First-principles data

We ran GGA-PBEsol on TaRuCoZn in F-43m and found that its formation energy from the elements is -0.3 eV per atom.

When Fe3InPb2 in Cmmm is calculated with r2SCAN+rVV10, the electronic density of states near the Fermi level (within about 0.4 eV) is 0.557 states/eV per atom, the degree of spin polarisation around EF is -29.50 % and the largest on-site spin moment is 2.800 μB.

We ran HSE06 on Rb2NaMnH6 in P-3m1 and found that its net magnetization is 0.2 Bohr magnetons per atom.

We ran SevenNet-0 (machine-learned potential) on ordered Mg0.2Zn0.8Pt in P4/mmm and found that its cell volume per atom is 15 Å^3/atom.

When Zr6SnGeSi2 in Amm2 is calculated with r²SCAN, the cell volume per atom is 20 Å^3/atom.

We ran r2SCAN+D3(BJ)-ATM on the (001) surface of CuI2Br in P21/m (10.3 Å film) and found that its work function φ is 5.5 eV.

When ordered Ta0.25Nb0.75Pd2 in Immm is calculated with r²SCAN, the mass per unit volume is 11.43 g/cc, the average nearest-neighbor distance is 2.742 Å, the unit-cell edge length a is 4.758 Å, the unit-cell parameter b is 8.418 Å, the unit-cell parameter c is 9.512 Å and the mean bond length at the Ta site for 10-fold coordination is 2.760 Å.

We ran HISS on HfSn3O8 in P2 and found that its theoretical largest gap near EF is 5.201 eV and its theoretical energy gap between occupied and unoccupied states is 5.201 eV.